Calculated properties

| Crystal | Case | Method | Remark | Highest harmonic wavenumber of H [cm-1] | Bader charge of H [e] |
|---|---|---|---|---|---|
| O vacancy occupied by a single H atom in a-InGaZnO$_4$ | charge: +1, H–Ga bond: 1.79 Å, H–Zn bond: 1.88 Å, nearest O to H: 2.63 Å | DFT-r2SCAN | a learned potential made the glass; this method's wavenumbers just missed their lab check | 1171 | -0.51 |